Computed values

breakdown of RuO(CH<sub>3</sub>)F<sub>3</sub> already adsorbed on ruthenium (0001) into RuOF<sub>3</sub>* and CH<sub>3</sub>* was studied in r²SCAN+rVV10//rev-vdW-DF2 (remark: the same calculation in rev-vdW-DF2 missed its lab check; further bonds break past the saddle), where its reaction barrier measured from the adsorbed reactant equals 0.60 eV.